We ran r²SCAN on Mg on Al's site next to interstitial H in α-Al2O3 (R-3c) (charge 0) (remark: such values missed their lab check) and found that its initial-state shift in O 1s core-electron binding energy (ΔCEBE) from its perfect-crystal value, for a single atom 1.4 Å from the defect center is 1.80 eV, its initial-state shift in O 1s core-electron binding energy (ΔCEBE) from its perfect-crystal value, for a single atom 1.6 Å from the defect center is -0.13 eV, its O 1s binding energy shift from the defect-free crystal in the initial-state approximation, for one atom 2.1 Å from the defect centre (lower value of 2 site types at this distance) is -0.48 eV, its initial-state O 1s core-level shift (CLS, binding-energy scale) from pristine bulk for one atom in the shell 2.1 Å from the defect center, higher in value of the shell's 2 site classes is -0.33 eV, its initial-state shift in O 1s core-electron binding energy (ΔCEBE) from its perfect-crystal value, for a single atom 2.5 Å from the defect center is -0.34 eV and its initial-state shift in O 1s core-electron binding energy (ΔCEBE) from its perfect-crystal value, for a single atom 2.6 Å from the defect center is 0.06 eV.

We ran r²SCAN on a fluorine–aluminum defect pair (F_O–Al_Hf) in ordered Hf₀.₅Zr₀.₅O₂ (Pc, #7) (0 charge state, polar o-phase, Hf and Zr ordered on alternate (001) planes, O site with O–Hf = 2.04–2.13 Å (×2) and O–Zr = 2.17 Å (×1)) (remark: such values missed their lab check) and found that its initial-state O 1s core-level shift (CLS, binding-energy scale) from pristine bulk for one atom in the shell 2.9 Å from the defect center, higher in value of the shell's 2 site classes is 0.07 eV, its initial-state shift in O 1s core-electron binding energy (ΔCEBE) from its perfect-crystal value, for a single atom 3.2 Å from the defect center is 0.04 eV, its initial-state shift in O 1s core-electron binding energy (ΔCEBE) from its perfect-crystal value, for a single atom 3.3 Å from the defect center is 0.06 eV, its initial-state shift in O 1s core-electron binding energy (ΔCEBE) from its perfect-crystal value, for a single atom 3.4 Å from the defect center is 0.11 eV, its initial-state shift in O 1s core-electron binding energy (ΔCEBE) from its perfect-crystal value, for a single atom 3.6 Å from the defect center is 0.23 eV and its initial-state shift in O 1s core-electron binding energy (ΔCEBE) from its perfect-crystal value, for a single atom 3.7 Å from the defect center is 0.00 eV.

When a shorted capacitor of wurtzite Al0.67Sc0.33N (0001) between Al(111) electrodes (6 cation planes thick, ordered alloy with zigzag chains of the rarer cation, fcc Al strained to fit the film, abrupt single-domain model) is calculated with LDA on r²SCAN+rVV10 geometries (remark: the same calculation in HSE06 missed its lab check; the film is so thin that its interfaces distort its middle; an electrode reconstructed), the n-type SBH (polarization away from the interface) is 0.64 eV, the electron Schottky barrier height with polarization pointing toward the interface is 0.79 eV, the Schottky barrier for holes ΦBp (P away from the contact) is 2.09 eV and the p-type Schottky barrier with polarisation pointing towards the interface is 1.94 eV.

When an O atom (in C5O5W; bonded to C; O-C 1.15 Å; one of 3 alike) of reacted W(CO)6 (split into C5O5W (on Mo and O) and CO (on Mo)) on Mo(110) surface with a 1/2 ML (2×1) oxygen overlayer in threefold sites (areal coverage of 0.89 per square nanometer) is calculated with r²SCAN+rVV10 (remark: other products may be lower), the height h above the top non-H atom of the adsorbate-free slab is 1.8 Å.

When a hydrogen–gallium defect pair (Hᵢ–Ga_Si) in alpha-quartz SiO₂ (P3₂21, #154) (charge +1, spin 1/2, about C1 symmetry, nucleus: O with 1 Si at 1.70 Å and 1 Ga at 1.91 Å, with the most spin) is calculated with HSE (remark: HSE06, which gave the structure, may spread the hole too far), the smallest-magnitude principal value of the ¹⁷O hyperfine tensor is 70.7 MHz, the intermediate-magnitude principal value of the ¹⁷O hyperfine tensor is 72.1 MHz, the ¹⁷O principal hyperfine coupling constant (largest in magnitude) is -293 MHz and the core correction A1c to the ¹⁷O Fermi-contact hyperfine coupling is 102 MHz.

When a Ga atom (bonded to 4 O at 1.80 to 1.91 Å) in amorphous InGaZnO₄ with a low mass density of 5.24 g cm⁻³ (defect-free quenched configuration #5) is calculated with HSE06 on r²SCAN geometries (remark: such values missed their lab check; a learned potential made the glass), the ⁷¹Ga quadrupole coupling C_Q (eQV_zz/h) is 18.9 MHz.

When a free-standing (01-11) film of 4 cation layers cut from hexagonal (P-3m1) La2O3 (hkl relative to a 3.9 Å × 3.9 Å × 6.1 Å cell, unpassivated) is calculated with r²SCAN+rVV10 (remark: not checked against measurements), the average cation Bader charge in cation layer 1 from the surface (averaged over both surfaces) is 2.07 e and the average cation Bader charge in cation layer 2 from the surface (averaged over both surfaces) is 2.08 e.

We ran PBE0-D3(BJ)/SMD//B3LYP-D4 on the aqueous cleavage of the Si-N bond of Si(OH)2-NH in the ring Si(OH)2NH(SiH2NH) (a cluster model of silicon nitride) by acid hydrolysis with H3O⁺ (3 further explicit waters, etchant at 1 mol/L, associative path) (remark: this method missed its lab check; in ωB97M-V/SMD it lies below a neighboring minimum, so is no barrier from that side) and found that its Gibbs free energy of TS2 (Si–N bond cleavage with H transfer) relative to the separated reactants at 25 °C is -30.3 kJ/mol.